Crystal & Symmetry & System & Theory & Remark & Initial-state contribution to the S 2p core-level shift relative to substitutional S on the Si site in charge state 0 [eV] \\
\hline
diamond cubic Si & Fd-3m & S on Si's site next to interstitial O, charge +2, atom: S with 4 Si at 2.33 to 2.47 Å and 1 O at 2.84 Å, part of the defect & r2SCAN ΔSCF & such values missed their lab check, which had only other elements; one k-point can split like atoms by about 0.3 eV & 1.17 \\